Relaxed structures from a DFT study of Ni on In's site at the P core of the perfect 60° dislocation in InP (F-43m)

They can include metastable forms and reference structures, such as a clean host or a free molecule. Learned potentials proposed many of the starting structures, and made any amorphous part.

The defect in the dipole's cell (In287NiP288, charge +1, net moment 2 μB), relaxed in r2SCAN:
576
Lattice="19.6787 -20.5315 -0.9592 23.5939 20.5315 0.4259 0 0 16.707" pbc="T T T"
P 25.751 -0.475 -0.317
P 23.925 -3.851 -0.034
In 19.037 -2.974 -0.035
In 26.339 -2.993 -0.034
P 21.706 -7.258 0.139
In 24.115 -6.414 0.109
P 16.686 -3.873 0.066
P 31.577 -3.565 0.104
P 21.537 -17.535 0.189
In 23.992 -16.666 0.18
P 24.146 -14.099 0.217
In 26.595 -13.284 0.224
P 26.648 -10.69 0.2
In 21.778 -9.821 0.204
In 29.075 -9.8 0.236
P 29.089 -7.187 0.155
In 16.895 -6.42 0.214
In 31.518 -6.22 0.204
In 16.816 -16.683 0.251
P 16.954 -14.128 0.32
In 19.348 -13.242 0.252
P 19.377 -10.683 0.257
In 14.618 -9.856 0.379
P 14.538 -7.321 0.389
In 11.957 -3.049 0.4
In 34.213 -2.89 0.404
P 12.24 -10.717 0.515
In 9.781 -6.53 0.581
P 42.209 -0.466 0.556
In 37.496 0.434 0.599
P 7.393 -7.312 0.723
P 9.676 -4.005 0.665
P 35.02 -0.415 0.679
In 5.489 -2.911 0.837
P 38.01 2.957 0.752
In 33.449 4.058 0.927
In 35.856 7.296 0.872
P 6.407 -0.458 1.009
P 33.44 6.564 0.985
In 1.408 0.454 1.062
P 31.093 3.17 1.06
In 31.012 10.696 1.076
In 9.069 0.396 1.186
P 9.294 2.946 1.178
In 28.66 7.35 1.16
P 28.619 9.877 1.186
P 11.788 6.321 1.296
P 26.311 6.421 1.299
P 21.494 9.82 1.338
P 14.216 9.853 1.275
In 16.655 10.69 1.333
In 23.893 10.7 1.294
P 16.736 13.27 1.328
P 23.974 13.259 1.323
In 26.371 14.166 1.261
P 26.645 16.715 1.336
In 11.832 3.712 1.356
In 26.445 3.876 1.36
P 19.119 6.401 1.398
In 14.208 7.248 1.352
In 21.525 7.259 1.375
In 19.186 14.102 1.358
P 19.428 16.663 1.42
In 21.892 17.551 1.414
P 16.859 2.978 1.488
P 24.103 2.958 1.482
In 19.273 3.839 1.5
P 14.896 -0.511 1.628
P 29.316 -0.42 1.736
In 17.267 0.436 1.696
In 24.518 0.426 1.737
P 22.149 -0.463 1.762
In 22.654 -2.991 2.028
In 31.428 0.85 2.029
P 20.265 -3.847 2.07
P 27.675 -3.803 2.09
In 15.47 -3.008 2.129
In 30.119 -2.894 2.132
P 25.373 -7.252 2.208
In 20.481 -6.402 2.22
In 27.794 -6.381 2.228
P 17.952 -17.571 2.326
In 20.37 -16.662 2.28
P 20.531 -14.102 2.332
In 22.948 -13.238 2.306
P 22.993 -10.671 2.293
P 30.278 -10.705 2.343
In 18.188 -9.823 2.349
In 25.417 -9.83 2.281
P 18.099 -7.271 2.301
P 32.733 -7.15 2.317
In 15.808 -13.239 2.418
P 13.166 -3.929 2.447
P 15.806 -10.698 2.454
In 13.332 -6.467 2.47
In 35.209 -6.381 2.454
P 35.405 -3.804 2.498
In 11.031 -9.879 2.596
P 10.976 -7.358 2.643
In 37.929 -2.989 2.55
In 41.064 0.427 2.645
P 38.604 -0.486 2.674
In 6.277 -6.433 2.841
In 34.065 0.677 2.807
In 8.764 -3.142 2.893
In 36.955 3.918 2.853
P 37.015 6.446 2.943
P 6.374 -3.894 2.964
P 34.562 3.161 2.992
P 2.607 -0.437 3.116
In 5.134 0.429 3.089
In 32.256 7.377 3.084
P 32.211 9.892 3.148
P 5.524 2.984 3.214
In 29.916 4.041 3.16
P 29.868 6.551 3.235
In 8.017 3.79 3.27
P 8.12 6.376 3.288
In 27.445 10.725 3.288
In 13.007 10.761 3.35
P 27.48 13.264 3.346
P 9.598 -0.736 3.392
In 10.569 7.215 3.373
In 25.114 7.28 3.391
P 17.869 9.824 3.426
P 25.068 9.83 3.377
In 20.291 10.676 3.428
P 20.38 13.241 3.441
In 22.8 14.121 3.417
In 25.502 17.593 3.427
P 13.15 2.872 3.464
P 27.643 3.008 3.455
P 15.459 6.392 3.455
P 22.734 6.396 3.466
In 17.884 7.25 3.479
P 23.064 16.677 3.481
In 13.61 0.31 3.648
P 20.512 2.97 3.607
In 15.568 3.811 3.551
In 22.894 3.842 3.559
P 18.523 -0.446 3.826
In 20.906 0.428 3.818
In 28.07 0.497 3.786
P 25.748 -0.471 3.863
P 23.923 -3.85 4.142
In 19.033 -2.97 4.135
In 26.337 -2.99 4.143
P 16.683 -3.87 4.234
In 23.999 -16.676 4.348
P 21.705 -7.256 4.314
P 29.089 -7.185 4.335
In 24.115 -6.414 4.286
P 31.578 -3.563 4.281
P 21.542 -17.539 4.355
In 16.82 -16.687 4.423
P 24.148 -14.105 4.39
In 26.59 -13.266 4.413
In 19.352 -13.243 4.427
P 19.379 -10.683 4.432
P 26.645 -10.678 4.381
In 21.78 -9.819 4.38
In 29.076 -9.797 4.419
In 16.891 -6.416 4.385
In 31.518 -6.219 4.383
P 16.958 -14.132 4.491
In 14.613 -9.847 4.544
P 14.53 -7.311 4.543
P 11.476 -0.679 4.529
In 12.08 -3.134 4.619
In 34.215 -2.89 4.58
P 12.229 -10.696 4.667
P 42.213 -0.469 4.714
In 9.811 -6.625 4.784
In 37.503 0.43 4.769
P 7.4 -7.336 4.908
P 9.803 -4.135 4.929
P 35.026 -0.416 4.852
P 38.015 2.953 4.923
In 35.852 7.313 5.036
In 5.356 -2.931 5.078
In 33.45 4.062 5.1
In 1.414 0.451 5.202
P 31.094 3.171 5.234
P 33.439 6.569 5.155
P 6.084 -0.45 5.286
In 28.657 7.343 5.338
In 31.008 10.678 5.257
In 8.584 0.423 5.407
P 9.228 2.921 5.391
P 28.613 9.868 5.364
In 26.344 14.15 5.449
In 11.8 3.637 5.52
In 26.441 3.873 5.538
P 11.777 6.273 5.471
P 26.307 6.417 5.476
In 14.192 7.228 5.526
P 14.211 9.839 5.452
P 21.486 9.815 5.516
In 16.649 10.682 5.509
In 23.884 10.693 5.472
P 23.952 13.249 5.504
P 16.733 13.264 5.503
In 19.183 14.099 5.53
P 26.549 16.701 5.537
P 19.116 6.397 5.576
In 21.521 7.255 5.552
P 19.429 16.66 5.589
In 21.896 17.549 5.571
P 16.857 2.969 5.669
P 24.098 2.955 5.661
In 19.266 3.835 5.677
P 14.929 -0.527 5.819
P 22.137 -0.463 5.948
P 29.317 -0.42 5.911
In 17.276 0.426 5.891
In 24.509 0.423 5.918
P 20.262 -3.845 6.244
In 22.65 -2.991 6.204
In 31.431 0.849 6.201
P 27.673 -3.803 6.267
In 15.503 -3.005 6.324
In 30.119 -2.895 6.309
P 25.37 -7.253 6.388
In 20.478 -6.4 6.395
In 27.792 -6.381 6.406
P 17.953 -17.573 6.501
In 20.373 -16.67 6.453
P 20.53 -14.108 6.508
In 22.948 -13.243 6.481
P 22.99 -10.674 6.47
P 30.277 -10.722 6.52
In 18.186 -9.821 6.523
In 25.414 -9.831 6.467
P 18.095 -7.269 6.474
P 32.732 -7.158 6.493
In 15.81 -13.245 6.587
P 15.806 -10.704 6.614
In 35.207 -6.386 6.63
In 13.356 -6.518 6.665
P 13.234 -3.999 6.677
P 35.406 -3.808 6.673
In 37.931 -2.991 6.722
In 11.04 -9.923 6.785
P 38.608 -0.488 6.847
In 41.071 0.424 6.812
P 11.002 -7.413 6.852
In 6.275 -6.451 7.016
In 8.771 -3.177 7.048
In 34.069 0.675 6.979
In 36.957 3.914 7.02
P 6.375 -3.916 7.137
P 37.016 6.441 7.101
P 34.564 3.159 7.163
P 2.465 -0.434 7.33
In 29.914 4.033 7.335
In 32.255 7.361 7.262
P 32.212 9.874 7.326
In 4.921 0.467 7.354
P 5.486 2.993 7.411
P 29.865 6.542 7.412
P 9.525 -0.744 7.514
In 7.987 3.803 7.476
P 8.106 6.382 7.476
In 10.567 7.19 7.548
In 27.439 10.716 7.466
In 13.003 10.75 7.526
P 27.474 13.254 7.523
P 13.13 2.847 7.636
P 27.641 3.003 7.63
P 15.446 6.376 7.63
P 22.728 6.39 7.644
In 25.108 7.274 7.569
P 17.858 9.812 7.603
P 25.062 9.823 7.554
In 20.279 10.666 7.605
P 20.361 13.231 7.619
In 22.776 14.111 7.599
In 25.425 17.587 7.632
In 15.546 3.793 7.722
In 22.886 3.836 7.737
In 17.871 7.238 7.655
P 23.008 16.667 7.668
In 13.541 0.276 7.784
P 20.503 2.965 7.786
P 18.505 -0.451 8.034
P 25.747 -0.475 8.038
In 20.891 0.424 8.01
In 28.069 0.492 7.961
P 23.919 -3.851 8.319
In 19.048 -2.971 8.323
In 26.334 -2.993 8.32
P 16.703 -3.87 8.432
P 21.524 -17.535 8.544
In 23.979 -16.662 8.547
P 21.699 -7.258 8.491
P 29.089 -7.191 8.51
In 24.109 -6.414 8.463
P 31.579 -3.567 8.457
In 16.819 -16.687 8.6
P 24.139 -14.096 8.575
In 26.589 -13.28 8.612
In 19.348 -13.246 8.602
P 19.371 -10.685 8.609
P 26.644 -10.687 8.565
In 21.774 -9.822 8.557
In 29.074 -9.806 8.594
In 16.901 -6.417 8.57
In 31.517 -6.224 8.559
P 16.952 -14.13 8.67
In 14.63 -9.886 8.724
P 14.559 -7.358 8.727
P 11.396 -0.671 8.697
P 12.251 -10.749 8.839
In 12.048 -3.124 8.759
In 34.218 -2.891 8.756
P 42.165 -0.47 8.912
In 37.509 0.432 8.945
In 9.806 -6.637 8.959
P 35.03 -0.416 9.027
P 7.398 -7.355 9.081
P 9.786 -4.144 9.106
P 38.011 2.958 9.099
In 5.332 -2.946 9.235
In 35.861 7.269 9.21
In 33.449 4.049 9.275
P 33.44 6.554 9.331
In 1.343 0.464 9.43
P 31.093 3.16 9.408
In 31.008 10.66 9.432
P 6.011 -0.46 9.453
In 8.518 0.377 9.545
In 28.654 7.334 9.514
P 28.611 9.858 9.54
P 9.196 2.878 9.57
P 14.203 9.823 9.629
In 23.873 10.684 9.648
In 26.331 14.141 9.622
In 11.758 3.592 9.683
In 26.44 3.867 9.713
P 11.766 6.241 9.651
P 26.304 6.411 9.652
In 14.177 7.208 9.7
In 21.509 7.243 9.729
P 21.475 9.804 9.693
In 16.64 10.671 9.687
P 23.939 13.24 9.679
P 16.724 13.255 9.682
In 19.171 14.091 9.712
P 26.526 16.69 9.709
P 16.828 2.952 9.846
P 24.098 2.951 9.836
P 19.102 6.381 9.752
P 19.406 16.654 9.773
In 21.864 17.545 9.767
In 19.245 3.817 9.855
P 14.812 -0.536 10.056
P 22.141 -0.468 10.125
P 29.316 -0.425 10.086
In 17.197 0.403 10.08
In 24.511 0.42 10.094
P 20.264 -3.848 10.434
P 27.673 -3.807 10.442
In 22.653 -2.995 10.387
In 31.433 0.839 10.373
In 15.506 -2.995 10.507
In 30.119 -2.899 10.483
In 20.364 -16.666 10.642
P 22.987 -10.671 10.647
In 25.411 -9.828 10.641
P 25.369 -7.251 10.562
In 20.479 -6.403 10.577
In 27.792 -6.384 10.579
P 17.945 -17.572 10.683
P 20.525 -14.105 10.688
In 22.942 -13.239 10.665
P 30.273 -10.733 10.694
In 18.183 -9.823 10.705
P 18.095 -7.27 10.663
P 32.729 -7.163 10.67
In 15.808 -13.246 10.773
P 15.803 -10.705 10.816
In 13.363 -6.561 10.825
In 35.203 -6.388 10.808
P 13.25 -4.039 10.781
In 11.05 -9.983 10.942
P 35.4 -3.81 10.854
In 37.923 -2.992 10.91
P 11.021 -7.482 10.988
P 38.594 -0.487 11.035
In 41.053 0.426 11.016
In 6.261 -6.478 11.182
In 8.695 -3.184 11.188
In 34.07 0.673 11.155
In 36.956 3.912 11.205
P 6.319 -3.948 11.3
P 34.562 3.157 11.344
P 37.013 6.44 11.296
In 32.252 7.344 11.436
P 2.465 -0.436 11.517
In 29.914 4.022 11.51
P 32.21 9.854 11.501
In 4.935 0.452 11.564
P 5.477 2.982 11.589
P 29.861 6.53 11.587
In 27.43 10.703 11.638
In 8.003 3.723 11.701
P 8.107 6.33 11.662
In 10.553 7.177 11.721
In 25.103 7.267 11.744
P 25.053 9.815 11.728
In 12.998 10.743 11.702
P 27.46 13.239 11.694
P 9.206 -0.714 11.799
P 13.079 2.847 11.847
P 27.639 2.997 11.807
P 15.434 6.36 11.807
P 22.724 6.384 11.818
In 17.863 7.226 11.832
P 17.853 9.802 11.78
In 20.275 10.66 11.783
P 20.359 13.226 11.797
In 22.775 14.108 11.777
P 23.007 16.664 11.848
In 25.424 17.588 11.812
In 15.527 3.778 11.905
In 22.886 3.831 11.911
P 20.502 2.959 11.958
In 13.548 0.33 12.117
In 28.071 0.489 12.137
P 18.5 -0.457 12.193
P 25.75 -0.478 12.213
In 20.888 0.419 12.177
P 23.925 -3.853 12.497
In 19.036 -2.974 12.507
In 26.339 -2.995 12.496
In 24.113 -6.415 12.64
P 16.683 -3.868 12.619
P 31.576 -3.568 12.633
P 21.525 -17.536 12.726
In 23.981 -16.67 12.722
P 26.644 -10.686 12.736
In 21.776 -9.821 12.735
P 21.705 -7.259 12.669
P 29.088 -7.191 12.684
In 31.516 -6.223 12.734
In 16.816 -16.687 12.783
P 24.141 -14.1 12.752
In 26.59 -13.276 12.772
In 19.346 -13.244 12.782
P 19.375 -10.685 12.788
In 29.073 -9.804 12.765
In 16.89 -6.417 12.751
P 11.195 -0.885 12.76
P 16.952 -14.132 12.852
In 14.614 -9.86 12.916
P 14.534 -7.323 12.935
In 12.034 -3.346 12.864
In 34.212 -2.891 12.935
P 12.234 -10.721 13.045
In 9.803 -6.8 13.092
P 9.772 -4.325 13.126
P 42.184 -0.468 13.1
In 37.497 0.432 13.131
P 7.373 -7.395 13.248
P 35.02 -0.416 13.209
P 38.009 2.955 13.282
In 5.333 -2.888 13.384
In 35.857 7.292 13.402
In 33.45 4.054 13.456
P 33.439 6.56 13.514
P 6.198 -0.459 13.577
Ni 8.366 0.411 13.611
In 1.375 0.455 13.629
P 31.093 3.167 13.589
In 30.99 10.625 13.606
P 9.19 2.623 13.724
In 28.648 7.319 13.69
P 28.594 9.841 13.714
P 11.757 6.241 13.825
P 26.297 6.404 13.829
P 14.202 9.822 13.804
In 23.881 10.689 13.824
In 26.342 14.15 13.794
In 11.667 3.596 13.882
In 26.438 3.862 13.89
P 19.11 6.387 13.928
In 14.173 7.205 13.878
In 21.516 7.248 13.904
P 21.483 9.809 13.869
In 16.641 10.672 13.863
P 23.95 13.245 13.855
P 16.727 13.256 13.858
In 19.176 14.094 13.89
P 26.543 16.699 13.882
P 24.095 2.948 14.011
P 16.846 2.96 14.017
In 19.261 3.825 14.027
P 19.417 16.657 13.954
In 21.881 17.548 13.954
P 14.839 -0.517 14.246
In 17.233 0.415 14.244
P 22.144 -0.469 14.292
P 29.317 -0.423 14.265
In 24.514 0.418 14.267
P 20.268 -3.852 14.606
P 27.675 -3.806 14.62
In 22.655 -2.995 14.561
In 31.428 0.847 14.558
P 25.372 -7.252 14.739
In 15.461 -3.009 14.684
In 30.119 -2.897 14.661
P 9.994 -0.803 14.653
In 20.365 -16.662 14.819
In 22.944 -13.238 14.838
P 22.991 -10.671 14.824
In 25.414 -9.828 14.815
P 18.098 -7.273 14.834
P 32.731 -7.157 14.846
In 20.481 -6.406 14.752
In 27.794 -6.383 14.756
P 17.947 -17.57 14.862
P 20.526 -14.102 14.865
P 30.275 -10.718 14.868
In 18.186 -9.824 14.88
In 15.807 -13.242 14.95
P 15.805 -10.702 14.989
In 13.331 -6.492 15.033
In 35.206 -6.385 14.984
P 13.164 -3.952 15.032
P 35.403 -3.807 15.031
In 8.842 -3.172 15.139
In 37.926 -2.99 15.086
In 11.039 -9.924 15.156
P 10.987 -7.409 15.22
P 38.596 -0.486 15.213
In 41.055 0.428 15.192
In 6.29 -6.427 15.343
In 34.064 0.676 15.338
P 6.433 -3.884 15.405
In 36.954 3.915 15.384
P 34.561 3.159 15.523
P 37.014 6.443 15.476
In 32.255 7.36 15.619
P 2.572 -0.436 15.689
In 5.095 0.434 15.683
In 8.018 3.723 15.739
In 29.915 4.033 15.691
P 32.21 9.874 15.685
P 5.5 2.984 15.764
P 8.117 6.329 15.812
P 29.865 6.542 15.767
In 27.446 10.725 15.816
In 10.557 7.197 15.885
In 25.112 7.279 15.922
P 25.068 9.829 15.906
In 13.003 10.752 15.875
P 27.491 13.266 15.864
P 13.139 2.934 15.994
P 27.641 3.003 15.985
P 15.458 6.399 15.983
P 22.732 6.394 15.995
In 17.885 7.251 16.007
P 17.867 9.823 15.956
In 20.289 10.674 15.959
P 20.374 13.239 15.973
In 22.793 14.118 15.954
P 23.043 16.674 16.029
In 25.47 17.596 15.996
P 20.51 2.967 16.135
In 15.577 3.826 16.075
In 22.893 3.84 16.088
In 13.572 0.42 16.26
In 20.906 0.426 16.347
In 28.072 0.494 16.314
P 18.522 -0.453 16.356
P 11.17 -0.595 16.503
